Simulation summary

According to r2SCAN meta-GGA, Cs2Mo3Te4 [Pm-3m] has a G-modulus of 9 GPa and an E-modulus of 23 GPa. According to r2SCAN+rVV10, CdO2 [Pnnm] has a ρ_calc of 6.37 g cm⁻³, a formation energy with respect to competing phases of 195 meV per atom and an atomisation energy per atom of 3.05 eV atom⁻¹. At the r2SCAN meta-GGA level, Ba2O8Se2Sr2Zr3 [I4/mmm, no. 139] shows a formation energy of -3.27 eV atom⁻¹. At the r2SCAN meta-GGA level, the (010) surface of AgCu6O8 [Pmn21] (slab: large) shows an E_ads(F) from r2SCAN of 0.63 eV. At the r2SCAN+rVV10 level, Ag2BeSnTe4 [I-42m, no. 121] shows a G-modulus of 16 GPa and an E-modulus of 43 GPa. At the r2SCAN meta-GGA level, Cs2S2Te2Zn3 [Ima2, no. 46] shows a ρ_calc of 4.65 g cm⁻³, a formation energy with respect to competing phases of 50 meV per atom and an atomisation energy per atom of 2.79 eV atom⁻¹. At the r2SCAN+U level, Ba16Cu7LaO48TaTe7 [P4/mmm, no. 123] shows a bulk modulus of 121 GPa. According to r2SCAN meta-GGA, O13Si3SrY4 [P-6, no. 174] has a ρ_calc of 4.66 g cm⁻³, a formation energy with respect to competing phases of 8 meV per atom and an atomisation energy per atom of 6.86 eV atom⁻¹. According to r2SCAN meta-GGA, Ca3CdMgO5 [P3m1, no. 156] has a mean atomic volume of 13.6 Å^3/atom. According to an optimally tuned hybrid with spin-orbit coupling, Al2AsSb [P-4m2, no. 115] has a theoretical band gap of 1.35 eV. According to r2SCAN meta-GGA, N17Zr16 [P-3m1, no. 164] has a G-modulus of 112 GPa and an E-modulus of 286 GPa. According to r2SCAN+U, Ba5Mn5O48S12Tl2 [P2, no. 3] has a mean atomic volume of 14.4 Å^3/atom.